Simulation summary

Task: estimate the a learned potential, on a structure that the potential relaxed and DFT didn't result for Y3Si (R-3m).
Answer: MLIP-relaxed volume (no DFT relaxation) 28.82 Å3/atom, E_f (MLIP energy and geometry, not DFT-relaxed) -0.158 eV atom⁻¹ and energy relative to competing phases from a machine-learning potential, on a geometry optimized with the potential but not with DFT 365 meV atom⁻¹

Task: estimate the r²SCAN result for Ca3Mg2Al4Si4P2 (C2/m).
Answer: mean atomic volume 21.3 Å3/atom

Q: What does r²SCAN give for Rb2K4O (P-6m2)?
A: The density is 1.20 g cm⁻³, the energy relative to the most stable decomposition products is 40 meV atom⁻¹, the crystal binding energy relative to isolated atoms is 1.57 eV atom⁻¹ and the total DOS at the Fermi energy is 0.51 per eV per atom.

Q: What does HSE give for Li2BaW2O8 (C2/c)?
A: The theoretical minimum direct energy gap is 6.64 eV and the theoretical band gap with SOC is 6.57 eV.

Q: What does HSE06+D3 give for WSe2 (P63/mmc)?
A: The formation enthalpy is -0.64 eV atom⁻¹.
In the lab, it shows a formation enthalpy of -185.5 kJ/mol (powder, 298.15 K, fluorine combustion calorimetry).

Q: What does HSE06 with spin-orbit coupling where it matters, over all directions give for InSiAsS (R3m)?
A: The CBM effective mass is 0.35 mₑ.

Q: What does r2SCAN+U give for CrB4O6N (F-43m)?
A: The bulk elastic modulus is 273 GPa.

Q: What does r²SCAN give for Ca4MgS5 (I4/m)?
A: The modulus of rigidity (G) is 44 GPa and the Young's modulus is 107 GPa.

Task: estimate the r²SCAN result for MnCo2Ga4 (P4/mmm).
Answer: CIE 1976 a,b chroma 5, perceptual lightness L* 79, a* (redness/greenness) -3, CIELAB b* 4, minimum plasma energy over polarizations 1.53 eV and intermediate principal plasma energy normalized to the largest 0.71

Q: What does r²SCAN give for Os2IrB6 (Pmmn)?
A: The modulus of rigidity (G) is 122 GPa and the Young's modulus is 323 GPa.

Q: What does r²SCAN give for Sr3Pb2Ti6SnO18 (Cm)?
A: The modulus of rigidity (G) is 40 GPa and the Young's modulus is 100 GPa.

Q: What does PBEsol, with HSE06's band energies give for wurtzite GaN (P6_3mc)?
A: The relative contribution of acoustic modes to the resistivity of holes, to the nearest 5% is 40 %, the momentum relaxation time τm for holes is 53 fs, the mobility of holes in the c direction for tetragonal, trigonal or hexagonal symmetry is 49 cm²/(V s), the mobility of holes along the most favourable axis, computed using full matrix elements is 67 cm²/(V s), the magnitude of the Seebeck coefficient at a hole concentration of 10¹⁸ cm⁻³ in that model is 560 μV/K and the density of states effective mass m*d of holes from HSE06 bands is 2.07 mₑ.

Q: What does r2SCAN+rVV10 give for wakefieldite (YVO4)?
A: The density is 4.28 g cm⁻³, the energy relative to the most stable decomposition products is -194 meV atom⁻¹ and the crystal binding energy relative to isolated atoms is 6.78 eV atom⁻¹.
Experiment gives it a density of 4.23 g/cm³ (single crystal, 300 K).

Q: What does r²SCAN give for La2Ni2I (C2)?
A: The magnetic moment is 0.00 μB per atom.

Task: estimate the Meep, on r2SCAN+U with the gap of HSE06 result for TiO (P6_3/mmc).
Answer: wire-grid PER at 365 nm 22.3 dB and optical transmission through the wire-grid polarizer (WGP) at 365 nm 65 %

Q: What does r²SCAN give for Lu2IrB2 (P4/mbm)?
A: The formation enthalpy is -0.71 eV atom⁻¹.

Task: estimate the r²SCAN result for NdY2Ta3O12 (C2/c).
Answer: bulk elastic modulus 157 GPa

Q: What does r²SCAN give for VWP4 (Cm)?
A: The formation enthalpy is -0.53 eV atom⁻¹.

Task: estimate the r2SCAN+D4 result for the omega-phase Zr (20-21) surface.
Answer: specific surface energy 1.91 J/m²
When Zr (α (hcp), P63/mmc) is measured, the mean surface energy is 1.9 J/m².

Q: What does GGA-PBEsol give for RuBe2Si (P4/mmm)?
A: The modulus of rigidity (G) is 137 GPa and the Young's modulus is 328 GPa.

Task: estimate the r²SCAN result for the ZnGeTe2 (1 0 1) surface (I-42d) (remark: perhaps lowered by a distortion).
Answer: specific surface energy 0.14 J/m²

Q: What does r²SCAN give for the Sc3ZrTc8 (01-12) surface (P3m1)?
A: The specific surface energy is 2.49 J/m².

Task: estimate the r²SCAN result for Ag2CrIO6 (R3).
Answer: mean atomic volume 13.0 Å3/atom

Task: estimate the r²SCAN result for CdZnSb3As (P41).
Answer: magnetic moment 0.00 μB per atom

Q: What does r²SCAN give for the (10-17) surface of Sc2AsTe (R-3m)?
A: The specific surface energy is 0.83 J/m².

Task: estimate the r²SCAN result for NdCu2Ga2 (I4/mmm).
Answer: ρph(300 K) along the best-conducting direction (r2SCAN) 17.46 uOhm cm, resistivity anisotropy ρ_max/ρ_min (r2SCAN) 1.40, Ziman resistivity ρe-ph at T = 77 K (r²SCAN) 4.43 uOhm cm, phonon-limited (1/ρ)(dρ/dT) at room temperature from r2SCAN 0.346 % per K, Drude transport lifetime τtr at room temperature 6.6 fs and intraband plasma energy at the r2SCAN level 5.88 eV

Task: estimate the PBEsol+U result for CaCrP2O7 (P-1).
Answer: high-frequency dielectric constant 3.15, minimum optical vibrational frequency 67 cm^-1, top of the phonon spectrum at Γ with the LO–TO correction applied 1209 cm^-1 and inverse effective dielectric constant (1/ε∞ − 1/ε_0) 0.197

Task: estimate the r2SCAN+rVV10 result for NaAgGaAlO4 (P2/m) (remark: or more).
Answer: maximum eigenvalue of the hole effective-mass tensor 50 mₑ

Q: What does GGA-PBEsol give for ZnGa3 (Pm-3m)?
A: The magnetic moment is 0.00 μB per atom.

Q: What does r2SCAN+rVV10 give for the NaYCd2Te2Se2 (01-12) surface (P-3m1)?
A: The ionisation energy is 4.88 eV.

Q: What does r2SCAN+rVV10 give for α-GeSe (Pnma)?
A: The density is 5.32 g cm⁻³, the energy relative to the most stable decomposition products is 29 meV atom⁻¹ and the crystal binding energy relative to isolated atoms is 3.59 eV atom⁻¹.
In experiments on it, the density is 5.52 g/cm³ (orthorhombic) and the cohesive energy is 642 kJ/mol (heats of formation).

Task: estimate the r2SCAN+rVV10 result for MgIn2Te2Se2 (C2).
Answer: formation enthalpy -0.74 eV atom⁻¹